First-principles data

Zr3ZnN (Cmcm), neutral Zr vacancy (15-fold site), 30-atom cell
functional: r²SCAN
electronic DOS in a window of about ±0.4 eV centered on the Fermi energy: 0.615 states/eV per atom

Ca3Mg2Ga4 (C2/m)
functional: GGA-PBEsol
bulk modulus B_0: 37 GPa

kotulskite (PdTe) (P63/mmc), (10-10) surface, 14.4 Å film
functional: LDA
remark: doubtful: it includes the strain energy of another functional's geometry
surface formation energy: 0.69 J/m2

SrRu₂Ge₂ (101) surface (#139), 7.9 Å film
functional: GGA-PBEsol
surface formation energy: 1.77 J/m2

Ba₂GeBi₅ (#107), neutral Bi vacancy (VBi) (5-fold site), 32-atom cell
functional: optB88-vdW
electronic DOS in a window of about ±0.4 eV centered on the Fermi energy: 0.500 states/eV per atom

AlVO₄ (#227)
functional: GGA-PBEsol
enthalpy of formation: -2.45 eV/atom

La₂Ir₄GeSi₃ (#115), neutral interstitial Ir (Irᵢ), 30-atom cell, from the pure elements
functional: GGA-PBEsol
formation energy E_f: 2.54 eV

Nb4Pt5Sn5 (P1), Zn substituting for Pt (7-fold site), 1 in 10
functional: r²SCAN
substitution energy: 3.33 eV

Ba₃Sr₄ (101) surface (#139), 4.7 Å film
functional: HSE
computed bandgap energy: 0.00 eV

Ag₁₂Zn₃Sn (#123), neutral Zn-on-Ag antisite defect (ZnAg) (site 5 of 5), 32-atom cell
functional: SG4
electronic DOS in a window of about ±0.4 eV centered on the Fermi energy: 0.285 states/eV per atom

Pb5S2I6 (C2/m), sheet, 1 layer
functional: r²SCAN+rVV10
m_h* (harmonic average over directions): 1.758 mₑ

Sc₆SnPbS (#156)
functional: AM05
electronic DOS in a window of about ±0.4 eV centered on the Fermi energy: 1.134 states/eV per atom

In₃Ga₂PSb₄ (100) surface (#44), 8.8 Å film
functional: r²SCAN
surface formation energy: 0.43 J/m2

HgPtCl₆ (#12)
functional: r²SCAN
remark: doubtful: it includes the strain energy of another functional's geometry
enthalpy of formation: -0.62 eV/atom

CdZn₄S₄Se (100) surface (#119), 3.9 Å film
functional: HISS
computed minimum direct band gap: 3.870 eV

kesterite Cu2ZnGeS4 (I-4), Pd substituting for Zn, 1 in 5
functional: r²SCAN-L
remark: doubtful: the moment doesn't fit the electron count, so bands are partly filled on this k-mesh
net spin magnetization integrated over the cell: 1.89 μ_B
largest single-site spin moment (m_max): 0.601 μ_B